When Nb$_3$Si$_5$C$_6$Ge$_2$ (space group P3m1) is calculated with HSE06 (remark: doubtful: it includes the strain energy of another functional's geometry), the energy of formation is 0.08 eV/atom.
When VGaTi$_3$Se$_8$ (space group R3m) is calculated with PBEsol, the energy of formation is -1.00 eV/atom.
We ran PBEsol on PdAu6Ga (space group I4/mmm) and found that its energy of formation is -0.13 eV/atom.
When scheelite-type barium tungsten oxide (initial space group I41/a) is calculated with HSE06 (remark: doubtful: it includes the strain energy of another functional's geometry), the energy of formation is -2.69 eV/atom. In the lab, it shows a formation enthalpy of -407.7 kcal/mol (298 K).
We ran PBEsol on Ag$_3$PtSc$_4$ (space group P4/mmm) and found that its energy of formation is -0.54 eV/atom.
We ran r2SCAN+SOC on ScPt6Zn (space group P4/mmm) and found that its energy of formation is -0.73 eV/atom.
We ran LDA on Co$_6$BSiGe (space group P$\bar{6}$) (ferromagnetic order) (remark: doubtful: it includes the strain energy of another functional's geometry) and found that its energy of formation is -0.32 eV/atom.
We ran HSE06 on Ga$_5$InP$_3$As$_3$ (space group Pmm2) (remark: doubtful: it includes the strain energy of another functional's geometry) and found that its energy of formation is -0.45 eV/atom.